{"compound": "cubic ZrO2", "space_group": "Fm-3m", "system": "H_{i}^{0}, 24-atom simulation cell, Zr-rich chemical potentials", "method": "PET-OMat-S+D3(BJ) (machine-learned potential)", "formation energy E_f [eV]": 2.96}
{"compound": "Na2Zn2AsSb", "space_group": "P4mm", "system": "Zn_{Na}^{0} (9-fold site), 24-atom simulation cell, with respect to the elemental phases", "method": "DFT-PBEsol", "formation energy E_f [eV]": 1.92}
{"compound": "Ga8TeSe7", "space_group": "P3m1", "system": "V_{Se}^{0} (site 5 of 7), 48-atom simulation cell, with respect to the elemental phases", "method": "PBE+D3(BJ)", "formation energy E_f [eV]": 2.95}
{"compound": "A15 Nb3Pb", "system": "V_{Pb}^{0}, 32-atom simulation cell, Pb-rich chemical potentials", "method": "DFT (r2SCAN)", "formation energy E_f [eV]": 3.75}
{"compound": "W3MoSi8", "space_group": "Immm", "system": "neutral Si vacancy (site 2 of 3), 36-atom cell, from the pure elements", "method": "DFT-PBE", "formation energy E_f [eV]": 2.52}
{"compound": "Hf2ZrS6", "system": "V_{S}^{0} (next to 3 Hf) in a sheet, 27-atom simulation cell, with respect to the elemental phases", "method": "DFT-PBE", "remark": "doubtful", "formation energy E_f [eV]": 3.18}
{"compound": "Lu2MnS4", "space_group": "Fd-3m", "system": "neutral Lu vacancy, 28-atom cell, from the pure elements", "method": "DFT-PBEsol", "remark": "doubtful", "formation energy E_f [eV]": 7.74}
{"compound": "Mo2S3Te", "space_group": "P3m1", "system": "neutral Mo-on-S antisite (site 1 of 6), 36-atom cell, from the pure elements", "method": "DFT (LDA)", "remark": "doubtful: it includes the strain energy of another functional's geometry", "formation energy E_f [eV]": 5.70}
{"compound": "NbMoSe4", "space_group": "Cm", "system": "neutral Nb-on-Mo antisite, 36-atom cell, from the pure elements", "method": "r2SCAN+D3(BJ)", "remark": "doubtful: it includes the strain energy of another functional's geometry", "formation energy E_f [eV]": -0.73}
{"compound": "Pd6ZnHg", "space_group": "P-6m2", "system": "V_{Pd}^{0} (site 1 of 2), 24-atom simulation cell, with respect to the elemental phases", "method": "DFT (LDA)", "formation energy E_f [eV]": 1.04}
{"compound": "NaHF2", "space_group": "I4/mcm", "system": "neutral Na vacancy, 32-atom cell, from the pure elements", "method": "TPSS", "remark": "doubtful: it includes the strain energy of another functional's geometry", "formation energy E_f [eV]": 6.47}
{"compound": "TiSSe", "space_group": "P3m1", "system": "Se_{i}^{0}, 27-atom simulation cell, with respect to the elemental phases", "method": "DFT (LDA)", "remark": "doubtful: it includes the strain energy of another functional's geometry", "formation energy E_f [eV]": 2.68}
{"compound": "CdZnSSe", "space_group": "Pmm2", "system": "V_{S}^{0}, 32-atom simulation cell, with respect to the elemental phases", "method": "DFT (r2SCAN)", "remark": "doubtful: it includes the strain energy of another functional's geometry", "formation energy E_f [eV]": 3.17}
{"compound": "K3B2Nb3O12", "space_group": "P-62m", "system": "neutral Nb-on-K antisite, 40-atom cell, from the pure elements", "method": "DFT-PBE", "formation energy E_f [eV]": 5.86}
{"compound": "AgInTe2", "space_group": "I-42d", "system": "neutral Te vacancy, 32-atom cell, from the pure elements", "method": "PET-OMat-S (machine-learned potential)", "formation energy E_f [eV]": 1.69}
{"compound": "Pb3Cd2S3Te2", "space_group": "Cm", "system": "neutral Pb-on-Te antisite (site 1 of 2), 30-atom cell, from the pure elements", "method": "MACE-MPA-0 (machine-learned potential)", "formation energy E_f [eV]": 1.42}
{"compound": "CaCdBi4O12", "space_group": "Pm", "system": "V_{Bi}^{0} (site 1 of 2), 36-atom simulation cell, with respect to the elemental phases", "method": "WC", "remark": "doubtful: it includes the strain energy of another functional's geometry", "formation energy E_f [eV]": 8.74}
{"compound": "chalcopyrite LiInTe2", "system": "Te_{In}^{0}, 32-atom simulation cell, with respect to the elemental phases", "method": "r2SCAN+D3(BJ)-ATM", "remark": "doubtful: it includes the strain energy of another functional's geometry", "formation energy E_f [eV]": 3.00}
{"compound": "Co2NiSi6", "space_group": "C2/m", "system": "V_{Ni}^{0}, 36-atom simulation cell, with respect to the elemental phases", "method": "DFT (LDA)", "remark": "doubtful: it includes the strain energy of another functional's geometry", "formation energy E_f [eV]": 2.67}
{"compound": "Ba3AlAs3", "space_group": "Cmce", "system": "Cu_{i}^{0}, 28-atom simulation cell, with respect to the elemental phases", "method": "MACE-MPA-0 (machine-learned potential)", "formation energy E_f [eV]": 0.98}
{"compound": "TaSiC2", "space_group": "P3m1", "system": "V_{C}^{0} (site 6 of 6), 36-atom simulation cell, with respect to the elemental phases", "method": "DFT (LDA)", "remark": "doubtful: it includes the strain energy of another functional's geometry", "formation energy E_f [eV]": 1.45}
{"compound": "Mg2PtO4", "space_group": "Imma", "system": "V_{O}^{0} (next to 3 Mg and 1 Pt), 28-atom simulation cell, with respect to the elemental phases", "method": "vdW-DF", "remark": "doubtful: it includes the strain energy of another functional's geometry", "formation energy E_f [eV]": 3.87}
{"compound": "HfTa2Nb3N6", "space_group": "Pm", "system": "Ta_{Nb}^{0} (site 2 of 3), 24-atom simulation cell, with respect to the elemental phases", "method": "DFT (r2SCAN)", "remark": "doubtful: it includes the strain energy of another functional's geometry", "formation energy E_f [eV]": 0.11}
{"compound": "Li16Nb2N8O", "space_group": "R-3", "system": "neutral Cu interstitial, 27-atom cell, from the pure elements", "method": "MACE-MPA-0 (machine-learned potential)", "formation energy E_f [eV]": 2.65}